| crystal | space group | system | theory | remark | work function [eV] | lab value |
|---|---|---|---|---|---|---|
| IrRh2In3 | - | (010) slab, about 13 Å thick ({110} on the underlying cubic axes), with Zn for the outermost In | HISS+SOC | - | 4.73 | - |
| Ir3Pt(100) slab | No. 139 | 5.8 Å film | GGA-PBEsol | - | 5.60 | - |
| BaMg5Ga2(100) slab | No. 71 | 11.2 Å film | GGA-PBEsol | - | 3.37 | - |
| MgMnAu2(110) slab | No. 123 | 4.5 Å film | r2SCAN meta-GGA | - | 4.05 | - |
| SrCu2As2(100) slab | No. 129 | 8.5 Å film | r2SCAN meta-GGA | - | 4.11 | - |
| V | Im-3m | (0001) surface, 10.6 Å film | GGA-PBEsol | - | 3.95 | V (Im-3m): work function = 4.44 eV (contact potential) |
| Hf2Pd3In(10-10) slab | No. 164 | 8.0 Å film | r2SCAN meta-GGA | - | 4.13 | - |
| Nb5Mo4(10-10) slab | No. 164 | 7.8 Å film | HSE06 hybrid DFT | - | 3.75 | - |
| Hf3NbCN2 | Imm2 | (010) surface, 11.3 Å film | HSE06 hybrid DFT | - | 3.07 | - |
| NbInS2(11-20) slab | No. 187 | 8.2 Å film | GGA-PBEsol | - | 4.08 | - |
| HfZr3NbN5(110) slab | No. 107 | 9.0 Å film | DFT-LDA | - | 2.53 | - |
| TiWN(110) slab | No. 109 | 8.9 Å film | rev-vdW-DF2 | - | 3.75 | - |
| Co5CuGa4(110) slab | No. 123 | 8.0 Å film | r2SCAN+rVV10 | - | 4.59 | - |
| MoVSeTe3 | No. 12 | freestanding sheet, 1 layer | DFT-LDA | doubtful | 5.36 | - |
| La4YGa5 | P4/mmm | (101) surface, 10.8 Å film | HSE06 hybrid DFT | - | 3.20 | - |
| Ag3Sn4(001) slab | No. 12 | 11.1 Å film | HSE12s | - | 4.15 | - |